Calculated properties

At the r2SCAN+rVV10 level, Rb<sub>3</sub>Sc<sub>2</sub>TiSe<sub>6</sub> [#12] shows a Rb 4p PDOS per atom integrated over occupied states of 6.0, a barycentre of the filled part of the Rb 4p band referenced to the valence band edge E<sub>v</sub> of -12.00 eV, a Sc 3d PDOS per atom integrated over occupied states of 1.6, a Ti 3d PDOS per atom integrated over occupied states of 2.6, a barycentre of the filled part of the Ti 3d band referenced to the valence band edge E<sub>v</sub> of -2.19 eV and a Se 4p PDOS per atom integrated over occupied states of 4.9.